First-principles data

crystal & space group & functional & result \\
\hline
Al9Ir3Ce2 & No. 63 & r2SCAN & maximum local moment m_max 0.71 μ_B; magnetization 0.00 T; abs(P(EF)) 0.00 %; E(lowest non-FM order) − E(FM) -13 meV per magnetic atom \\
Hf2VCrSi2 & P-4m2 & r2SCAN & maximum local moment m_max 2.20 μ_B; magnetization 0.00 T; abs(P(EF)) 0.00 % \\